Within DFT-LDA, a neutral N interstitial in δ-TiH2 [Fm-3m] (48-atom cell) is found to have a mean density of states in a window of roughly ±0.4 eV centred on E_F of 0.444 states/eV per atom.